{"formula": "kotoite-type magnesium orthoborate", "case": "Be atom occupying a B lattice site", "xc": "r2SCAN with HSE06 band edges", "PL band width W(300 K) for electron capture by the 0 state [eV]": 0.86}
{"formula": "diamond (carbon)", "case": "substitutional I", "xc": "r2SCAN with HSE06 band edges", "PL band width W(300 K) for electron capture by the +2 state [eV]": 0.48}